Task: estimate the ωB97M-V/SMD//B3LYP-D4 result for the aqueous cleavage of the Si-C bond of SiF-CH2 at a corner of the cage Si4(CH2)6, whose other corners bear H (a cluster model of SiC) by water (associative reaction in pure water with 3 more waters included explicitly) (remark: this method missed its lab check).
Answer: Gibbs energy of activation at 25 °C taken as the largest increase from the reactants or any preceding minimum 190.1 kJ/mol and log10 of the Eyring rate constant per bond (s⁻¹) in pure water at 25 °C -20.5

Task: estimate the r2SCAN on HSE06 geometries result for W_i in monoclinic hafnium dioxide (space group #14) (charge +1, spin 1/2, about C1 symmetry, nucleus: W with 6 O at 2.09 to 2.21 Å and 4 Hf at 2.59 to 2.84 Å, part of the defect and with the most spin) (remark: transition-metal guests' couplings missed their lab check; the orbital term is left out, and may be large; the isotropic part lacks core polarization; in a test radical the isotropic part was over 25% off the all-electron value).
Answer: anisotropic ¹⁸³W hyperfine coupling constant b (A∥ = a + 2b) 8.59 MHz

Task: estimate the B2GP-PLYP-D3(BJ)//ωB97X-D3(BJ) result for gaseous MoO2 (name: molybdenum dioxide) (remark: the singlet is spin-contaminated, so the true gap is probably about twice this).
Answer: Eel(S = 0) − Eel(S = 1) 0.25 eV

Q: What does transition-state theory on r2SCAN+rVV10 give for H2O adsorbed on a full inhibitor layer of butanal (bound by butanal → C4H7O* + ½ H2; 3.8 per nm²) on bare (0001) face of ruthenium (1.57 nm² periodic slab, gas held at 10 Pa) (remark: this method missed its lab check on layers' densities and losses; includes a rearrangement of the surface)?
A: The log10(equilibrium coverage) of the molecularly adsorbed species at 250 °C, as a fraction of sites and with reactions neglected is -7.5.

Task: estimate the HSE06 result for an O vacancy with added 2 F near the interface of amorphous HfO2 on amorphous InGa3Zn2O8 (2.0 Å into the amorphous HfO2 from interface 1) (remark: one site in one model).
Answer: net spin polarization N↑ − N↓ in charge state +2 0.00 μ_B

Q: What does PBEsol on r2SCAN geometries give for Co_Si in nickel monosilicide (NiSi) (space group #62) (chemical-potential range limited by precipitation of the pure elements or by vacancies forming spontaneously, without other compounds as competing phases) (remark: not checked against measurements)?
A: The heat of solution of bulk cobalt at the Ni-rich limit is 0.92 eV and the heat of solution of bulk cobalt at the Si-rich limit is 2.10 eV.

Q: What does HSE06 on r2SCAN geometries give for an H atom (of a hydroxyl; nearest O at 0.981 and 1.89 Å; its O has Ga at 1.90 Å (which has 4 O), Zn at 2.04 Å (4 O)) at interstitial H (charge +1; as a hydroxyl; nearest metals Ga at 2.4 Å, Zn at 2.6 Å, In at 2.6 Å, Ga at 3.1 Å and Ga at 3.5 Å) in amorphous phase of In-Ga-Zn-O with 1:1:4 cation stoichiometry (remark: such values missed their lab check, which had only other elements; a learned potential made the glass)?
A: The electric quadrupole coupling constant C_Q of the ²H nucleus is 0.248 MHz and the asymmetry parameter η of the electric field gradient tensor is 0.04.

Q: What does RPBE give for an O vacancy near the interface of monoclinic HfO2(001) on amorphous SiO2 (0.2 Å into the monoclinic HfO2 from interface 1, total charge 0, reaction: the O vacancy + H2 → 2 H on its cations) (remark: one path at one site in one model; not checked against measurements)?
A: The EIS relative to neutral site + H2(g) is 0.12 eV, the ETS relative to neutral site + H2(g) is 1.17 eV and the energy change from the isolated neutral site and gaseous H2 to the final state is -0.25 eV.

Q: What does r2SCAN+rVV10//rev-vdW-DF2 give for CH/Ir(111) with 5.8 CH nm⁻² preadsorbed (surface cell area 1.03 nm²) (remark: the same calculation in rev-vdW-DF2 missed its lab check on clean surfaces)?
A: The formation energy relative to CH4(g) and H2(g) is 0.83 eV and the adsorption energy relative to that on the clean surface (positive = destabilized) is 0.41 eV.

Task: estimate the ωB97M-V//r2SCAN+rVV10 result for the reaction [C3H8Si]H* + RuO4 → [C3H8Si]ORuO2(OH)* at a full inhibitor layer of (dimethylamino)trimethylsilane (bound by SiMe3(NMe2) + H* → SiC3H9* + C2H7N; 0.7 per nm²) on methylated amorphous SiO2 with 2.8 Si-CH3/nm² and 1.4 OH/nm² (model of SiOCH) (1.45 nm² supercell) (remark: not checked against measurements; an unconfirmed saddle; its electronic state is in doubt; one patch of a glass that a learned potential made; the slab may have a lower form).
Answer: transition-state energy referenced to the reactants at infinite separation 0.77 eV and ΔE‡ (from the adsorbed state) 1.35 eV

Task: estimate the ωB97M-V//ωB97X-D3(BJ) result for the abstraction reaction SiH2(CH3)2 + OH → SiH2(CH2)(CH3) + H2O in the gas phase.
Answer: Eckart tunnelling factor κ at 100 °C for the highest TS 1.4, Eckart tunnelling factor κ at 200 °C for the highest TS 1.2, Eckart tunnelling factor κ at 300 °C for the highest TS 1.2 and Eckart tunnelling factor κ at 400 °C for the highest TS 1.1

Q: What does r²SCAN give for interstitial fluorine (F_i) diffusion in aluminum (Al) (path: the lowest for long-range travel)?
A: The Em is 0.56 eV.

Q: What does rev-vdW-DF2//r2SCAN+rVV10 give for the reaction O-[C4H12NSi]* + HfCl4 → O-HfCl3* + [C4H12NSi]Cl at a full inhibitor layer of bis(dimethylamino)dimethylsilane (bound by SiMe2(NMe2)2 + H* → SiC4H12N* + C2H7N; 1.4 per nm²) on Cu2O(100) with 5.6 bridging OH per nm² (a model of copper's native oxide) (1.43 nm² cell) (remark: not checked against measurements)?
A: The transition-state energy referenced to the reactants at infinite separation is 0.69 eV, the ΔE‡ (from the adsorbed state) is 1.91 eV, the energy change of reaction from isolated reactants to adsorbed products is -0.79 eV and the net reaction energy with reactants and products at infinite separation is -0.12 eV.

Q: What does LAK + Landauer transport give for Sc substituting for Al at the Σ5 (210)[001] symmetric tilt grain boundary in L12 Al3Sc (0.89 solutes per nm² of boundary) (remark: the same calculation in r2SCAN missed its lab check on pure metals' clean boundaries; may not be converged)?
A: The impurity-induced excess boundary resistance (resistance × area) is 0.26 fΩ m², the RA product is 1.82 fΩ m², the mean electron reflection probability is 51.1 % and the Landauer conductance per unit cross-sectional area is 0.2811 ×10¹⁵ S/m².

Task: estimate the HISS result for interstitial H in non-crystalline In-Zn oxide of metal ratio In:Zn = 1:5 (mean over samples, Fermi level at the conduction band minimum, against ½H2) (remark: a learned potential made the glass; the activation energy is too high, to judge by measurements).
Answer: E_f + Em (lowest formation energy, long-range migration barrier), q = +1 0.43 eV

Q: What does r2SCAN-D4//ωB97X-D3(BJ) give for dissociative electron attachment to gas-phase CFCl2Br yielding CFCl2⁻ + Br (remark: not checked against measurements)?
A: The thermodynamic threshold energy at 0 K is 0.46 eV.

Task: estimate the r2SCAN-D4//ωB97X-D3(BJ) result for the gas-phase dissociative electron attachment e⁻ + WO(OMe)2 → WO(OMe)⁻ + OCH3 (remark: not checked against measurements; a ground state's spin is unsure).
Answer: thermodynamic threshold energy at 0 K 3.61 eV

Task: estimate the r2SCAN+rVV10 result for antipolar Pbca-ZrO2 with 6.25% of the host cations replaced by germanium (polar-phase (001) in-plane lattice, ε∥ = +2%, this phase in its lowest-energy epitaxial orientation, single quasirandom Zr30Ge2O64 supercell) (remark: not checked against measurements).
Answer: energy above the polar Pca2_1 film 35.1 meV per formula unit

Task: estimate the a collision-limit estimate on ωB97M-V//PBE0-D3(BJ) result for the gas-phase reaction Sc(iBu)Cl2 → ScCl2 + iBu (remark: not checked against measurements).
Answer: maximum possible log10 k∞ at 200 °C, k∞ in s⁻¹ -11.6, maximum possible log10 k∞ at 300 °C, k∞ in s⁻¹ -6.1 and maximum possible log10 k∞ at 400 °C, k∞ in s⁻¹ -2.3

Q: What does LC-ωPBE-D3(BJ)/SMD//B3LYP-D4 give for Si-C bond scission in SiF3-CH3 (low-k SiCOH cluster model) by aqueous F⁻ in the presence of NH4⁺ (3 extra explicit H2O, [preassociated etchant] = 1 M, associative mechanism) (remark: this method missed its lab check)?
A: The Gibbs energy of activation at 25 °C taken as the largest increase from the reactants or any preceding minimum is 126.1 kJ/mol and the log10 of the Eyring rate constant per bond (s⁻¹) at 25 °C and 1 M preassociated etchant is -9.3.

Task: estimate the r2SCAN+rVV10 result for the reaction O-H* + Hf(NMe2)4 → O-Hf(NMe2)3* + HNMe2 (Hf(NMe2)4 = tetrakis(dimethylamido)hafnium) at a full inhibitor layer of butanethiol (bound by BuSH + OH* → C4H9S* + H2O; 3.0 per nm²), less one molecule per cell, on hydroxylated monoclinic ZrO2(-111) with 4.5 bridging OH nm⁻² (1.33 nm² supercell) (remark: not checked against measurements).
Answer: energy change of reaction from isolated reactants to adsorbed products -1.26 eV

Task: estimate the r2SCAN with semicore states result for an O atom (bonded to 1 In, 1 Ga and 1 Zn at 1.84 to 2.11 Å) in reduced-density amorphous InGaZnO4 (ρ = 5.24 g cm⁻³) (quenched, defect-free, sample ID 4) (remark: such values missed their lab check; a learned potential made the glass).
Answer: ¹⁷O QCC (C_Q) 5.85 MHz

Q: What does CCSD(T)//ωB97X-D3(BJ) give for electron-impact ion-pair formation from gas-phase CF3OO giving O⁺ and CF3O⁻ (parent molecule: trifluoromethylperoxyl radical) (remark: not checked against measurements)?
A: The thermodynamic threshold energy at 0 K is 11.55 eV.

Q: What does r2SCAN with semicore states give for an O atom (bonded to 4 Ga at 1.93 to 2.30 Å) in Ga2O3 with an amorphous structure (quenched, defect-free, sample ID 1) (remark: such values missed their lab check; a learned potential made the glass)?
A: The ¹⁷O QCC (C_Q) is -4.06 MHz.

Task: estimate the PBEsol on r2SCAN geometries result for slip by 1/6[11-2] on the (111) plane in germanium (Ge) (space group #227) (slip between the narrowly spaced planes (glide set), 10×10²⁰ conduction electrons per cubic centimetre) (remark: not checked against measurements).
Answer: unstable stacking fault energy γ_usf with relaxation only normal to the slip plane 1532 mJ/m² and γ-surface energy at the full slip vector, atoms relaxed only perpendicular to the slip plane 60.4 mJ/m²

Task: estimate the ωB97M-V//r2SCAN+rVV10 result for AlMe3 adsorbed on GaN(0001), with three F for every four top Ga atoms (coverage 0.95 per nm², reacted: split into AlC2H6 (on F and Ga) and CH3 (on Ga), 1 Al-C bond opened) (remark: not checked against measurements; the slab has an unscreened polarization field; counts from the monomer, though the vapour can be largely dimers; other products may be lower).
Answer: reactive adsorption energy relative to the gas-phase molecule (negative = exothermic) -4.68 eV

Q: What does optB88-vdW//rev-vdW-DF2 give for the reaction PF* → F* + P* on Si-terminated MnP-type RhSi(011) (axes b < a < c) (remark: not checked against measurements)?
A: The energy change of the surface reaction, each species adsorbed on its own is -1.15 eV.

Task: estimate the harmonic transition-state theory on RPBE//rev-vdW-DF2 result for the elementary step AlHF2* → AlHF* + F* at the Al/Co-terminated (110) surface of CoAl.
Answer: base-10 logarithm of the forward reaction rate constant in s⁻¹ at 200 °C 5.3, base-10 logarithm of the forward reaction rate constant in s⁻¹ at 300 °C 6.7, base-10 logarithm of the forward reaction rate constant in s⁻¹ at 400 °C 7.6, log10 kb (s⁻¹ per site, unit coverages) at 300 °C 12.1 and log₁₀ of the surface reaction probability per collision from the gas phase at 300 °C 0.0

Q: What does rev-vdW-DF2 give for Rh(211) with adsorbed CH2C(O)CHC(CH2)O?
A: The q_Bader(ads) is -0.82 e, the adsorbate-induced work function change, one adsorbate per 1.07 nm² is -0.18 eV and the maximum harmonic vibrational wavenumber of the adsorbate is 3104 cm⁻¹.

Task: estimate the HSE06 (relaxed in HSE06) result for self-trapped holes (a peroxide at charge +2) in amorphous In-Ga-Zn oxide (In:Ga:Zn = 3:2:1) (on atoms within a few Å of an O site at the top of the valence band, originally bonded to Zn at 1.90 Å, In at 2.08 Å, In at 2.10 Å) (remark: a learned potential made the glass; not checked against measurements, and a related check on crystals missed; one site in one model).
Answer: (0/2+) charge transition level below the CBM 1.43 eV, (1+/2+) charge transition level below the CBM 1.16 eV, (0/1+) charge transition level below the CBM 1.71 eV, (0/2+) charge transition level above the VBM 1.05 eV, (1+/2+) charge transition level above the VBM 1.32 eV and (0/1+) charge transition level above the VBM 0.78 eV

Task: estimate the PBE0-D3(BJ)/SMD//B3LYP-D4 result for the Si-N hydrolysis reaction, assisted by H2PO4⁻, in aqueous etching of silicon nitride (modeled as a Si(NH2)2F-NHSiH3 cluster) (with 3 extra explicit water molecules and 1 M etchant, via an associative route) (remark: this method missed its lab check).
Answer: relative Gibbs energy of intermediate 4 (adduct, 25 °C, separated reactants taken as zero) -35.0 kJ/mol, Gibbs energy of the fifth transition state relative to the separated reactants (Si-O forms, 25 °C) -6.0 kJ/mol, ΔG for forming the fifth intermediate, an adduct, from the separate reactants at 25 °C -18.0 kJ/mol, Gibbs energy at 25 °C of the sixth reaction intermediate (adduct) minus that of the separated reactants -40.4 kJ/mol, Gibbs energy of the seventh transition state relative to the separated reactants (H transfer, 25 °C) -36.8 kJ/mol and G(Int7, adduct) − G(separated reactants) at 25 °C -49.8 kJ/mol

Q: What does r²SCAN give for an In atom (bonded to 5 O at 2.05 to 2.20 Å) in amorphous In-Ga-Zn oxide (In:Ga:Zn = 1:1:2) (defect-free, quenched sample 5) (remark: such values missed their lab check, which had only other elements; a learned potential made the glass)?
A: The QCC C_Q for In-115 is 390 MHz and the asymmetry parameter η of the electric field gradient tensor is 0.23.